First-principles data

Q: What does r2SCAN+rVV10 give for the reaction O-AlMe(OiPr)* + H2O → O-Al(OH)(OiPr)* + CH4 (co-reactant's ligand exchange; following O-H* + AlMe2(OiPr) → O-AlMe(OiPr)* + CH4; the grafted Al is bonded to one O and one OH of the surface) on hydroxylated m-HfO$_2$(-111) (2.3 terminal OH nm⁻², 2.3 bridging OH nm⁻²) (1.31 nm² cell)?
A: The transition-state interatomic distance of the H–C bond made in the reaction is 1.40 Å, the transition-state interatomic distance of the Al–O bond made in the reaction is 1.90 Å, the d(O–H) at the TS (bond cleaved) is 1.22 Å, the d(Al–C) at the TS (bond cleaved) is 2.21 Å and the lower bound on ν‡ (imaginary mode, absolute value) is 1133 cm-1.

Task: estimate the r2SCAN+rVV10 result for the reaction O-H* + O-AlMeCl* → (O)2AlCl* + CH4 (later ligand exchange; following O-H* + AlMe2Cl → O-AlMeCl* + CH4; the grafted Al is bonded to one O and one OH of the surface) on hydroxylated hexagonal La2O3(0001), with 10.0 OH per nm² (1.20 nm² cell).
Answer: transition-state interatomic distance of the H–C bond made in the reaction 1.40 Å, d(O–H) at the TS (bond cleaved) 1.32 Å, d(Al–C) at the TS (bond cleaved) 2.18 Å and lower bound on ν‡ (imaginary mode, absolute value) 1340 cm-1

Task: estimate the r2SCAN+rVV10 result for the reaction N-Zr(C5H5)(NH2)2* + NH3 → N-Zr(NH2)3* + CpH (co-reactant's ligand exchange; following N-H* + ZrCp(NMe2)3 → N-Zr(C5H5)(NMe2)2* + HNMe2 and then N-Zr(C5H5)(NMe2)2* + NH3 → N-Zr(C5H5)(NH2)(NMe2)* + HNMe2 and then N-Zr(C5H5)(NH2)(NMe2)* + NH3 → N-Zr(C5H5)(NH2)2* + HNMe2; the grafted Zr is bonded to one NH of the surface) on β-Si$_3$N$_4$(0001) with respective NH$_2$ and NH surface densities of 6.0 and 6.0 nm⁻² (1.50 nm² cell).
Answer: TS bond length of the new H-C bond 1.24 Å, TS bond length of the new Zr-N bond 2.17 Å, TS bond length of the scissile N-H bond 1.60 Å, Zr-C distance at the transition state (a bond that the reaction breaks, shortest of 5) 2.79 Å, Zr-C distance at the transition state (a bond that the reaction breaks, longest of 5) 3.80 Å and imaginary wavenumber of the transition state (lower limit) 497 cm-1

Task: estimate the r2SCAN+rVV10 result for the reaction O-AlEt2* + H → O-AlEt* + C2H6 (ligand's removal by a hydrogen atom; following O-H* + AlEt3 → O-AlEt2* + C2H6; the grafted Al is bonded to one O and one OH of the surface) on α-cristobalite SiO$_2$(101) surface with 4.9 single silanol groups/nm² (1.63 nm² cell).
Answer: TS bond length of the new H-C bond 1.50 Å, TS bond length of the scissile Al-C bond 2.15 Å and imaginary wavenumber of the transition state (lower limit) 1168 cm-1